Calculated properties

1. SnO, In substitutional on Sn in a sheet, with 12.5% indium: PBE+D3(BJ) vacuum work function 4.5 eV
2. orthorhombic PtPdSi2 (Pmc2_1), Zn substitutional on Pt, with 12.5% zinc: r2SCAN meta-GGA DOS near EF (about ±0.4 eV) 0.266 states/eV per atom
3. tetragonal Fe2CoAl(110) (P4/mmm), 7.7 Å thin film: DFT (PBEsol) surface formation energy 2.3 J/m^2
4. trigonal Sr2CaF6(11-20) (P-3m1), 5.9 Å thin film: PET-MAD-S 1.6+D3(BJ) (machine-learned potential) surface formation energy 0.8 J/m^2
5. LiOH (P4/nmm), neutral Li vacancy, 48-atom cell, from the pure elements: r2SCAN+D4 defect formation enthalpy ΔHf 5.5 eV
6. monoclinic HfSSe (P2/m): PBE+D3(BJ) cell length a 5.957 angstrom, b 3.657 angstrom, lattice parameter c 6.320 angstrom, crystal density 6.985 g/cm^3, nearest-neighbor distance averaged over all atoms 2.580 angstrom, conventional-cell β 91.20 °
7. YFeNi2Pt2 (Amm2): r2SCAN meta-GGA (remark: doubtful: it includes the strain energy of another functional's geometry) enthalpy of formation -0.6 eV per atom
8. hexagonal InTe (P6_3/mmc), neutral vacant Te site, Te-rich environment, 32 atoms per supercell: PBE+D3(BJ) defect formation enthalpy ΔHf 2.1 eV
9. trigonal GeSi3C3Sn(11-20) (P3m1), 5.0 Å thin film: PBE+D3 DOS near EF (about ±0.2 eV) 0.304 states/eV per atom
10. Cu2SnBi (P-6m2), (11-20) surface, 6.4 Å film: MS2 (remark: doubtful: it includes the strain energy of another functional's geometry) surface formation energy 0.9 J/m^2
11. In2GaAlAs4 (R3m), Si substituting for Ga, 1 in 4: DFT (PBEsol) cell length a 4.167 angstrom, lattice parameter c 40.75 angstrom, average distance from the dopant site to its 4 nearest neighbors 2.450 angstrom, atomic volume change ΔΩ/Ω0 0.290 %
12. pyrite-type CdS2(001), 15.7 Å thin film: DFT (PBE) calculated direct gap Eg,dir 1.306 eV
13. trigonal YScO3(11-20) (P3m1), 3.5 Å thin film: DFT (PBEsol) E_vac − E_VBM 5.1 eV
14. tetragonal FeF2(001) (P4_2/mnm), 5.6 Å thin film: DFT (PBE) (remark: not the ground state) E_vac − E_VBM 4.5 eV
15. rhombohedral GaInO3 (R-3): PBE0@PBE calculated energy band gap 4.1 eV [measured: GaInO3 (β-Ga2O3 type, C2/m): band gap = 3.3 eV (approximate)]
16. rhombohedral ZnSiN2 (R3m): DFT (PBE) bulk modulus B 170 GPa
17. monoclinic PtPdRu2Si4 (Pm), Zn substitutional on Ru (site 2 of 2), with 12.5% zinc: PBE0 (remark: doubtful: the step to a band edge, which was taken from another method's bands, may not hold here) calculated HOMO-LUMO gap 0.000 eV
18. monoclinic ordered Pb3Sn2Se1.5S0.5Te3 (C2): DFT-LDA enthalpy of formation -0.4 eV per atom
19. hexagonal AuCuSn2(11-20) (P-6m2), 4.2 Å thin film: DFT (PBEsol) (remark: doubtful) DOS near EF (about ±0.2 eV) 0.414 states/eV per atom
20. tetragonal Cs2TiBrICl4(100) (I4mm), 3.7 Å thin film: DFT-LDA nearest-neighbor distance averaged over all atoms 2.616 angstrom, film thickness t from the outermost nuclear positions 3.251 angstrom, separation of the closest pair of atoms 2.316 angstrom
21. bcc Fe(110) (Im-3m), 11.9 Å thin film: RPBE DOS near EF (about ±0.2 eV) 1.048 states/eV per atom, spin polarization near the Fermi level 22.61 %, maximum local spin moment 2.523 Bohr magnetons
22. orthorhombic Ta2O5(010) (Cmmm), 6.5 Å thin film: PBE0@PBE E_vac − E_CBM 2.8 eV [measured: Ta2O5 (phase not stated): electron affinity = 3.2 eV]
23. tetragonal Sr2HfSnO6(100) (I4/m), 5.8 Å thin film: DFT (PBE) surface formation energy 1.0 J/m^2
24. orthorhombic ordered TiSi0.5Ge0.5(100) (Pmn2_1), 9.2 Å thin film: LDA (VWN) (remark: doubtful: it includes the strain energy of another functional's geometry) surface formation energy 2.1 J/m^2